Simulation summary

Compound, Symmetry, Functional, Atomic volume [Å³ per atom]
Pb₄Se₃Te, Cmmm, PBEsol, 29.6